Computed values

non-crystalline InGaZnO$_4$ formed by cooling at 3 kelvin per picosecond, O atom (bonded to 3 In and 1 Zn at 1.96 to 2.36 Å), defect-free, quenched sample 4 / r2SCAN with semicore states (remark: such values missed their lab check; a learned potential made the glass) / C_Q(¹⁷O): -2.29 MHz